m-ZrO2, In_Zr center, charge state -1 by DFT (r2SCAN) => displacement of In from the lattice site 0.05 Å
MgO [Fm-3m], In_Mg center, charge state +1 by DFT (r2SCAN) => displacement of In from the lattice site 0.00 Å
AlSb [F-43m], In on Al's site, neutral by DFT (r2SCAN) => displacement of In from the lattice site 0.01 Å
4H-SiC, In_Si center, 4H, hexagonal Si site, charge state -1 by DFT (r2SCAN) => displacement of In from the lattice site 0.01 Å
B4 ZnO, In_Zn center, charge state +1 by DFT (r2SCAN) => displacement of In from the lattice site 0.03 Å